HSE06 gives ScPd5Sb (scandium palladium antimonide) in P4/mmm, tetragonal (using the ScPd5As cell parameters) a near-Fermi-level density of states (DOS, window half-width ≈ 0.2 eV) of 0.131 states/eV per atom.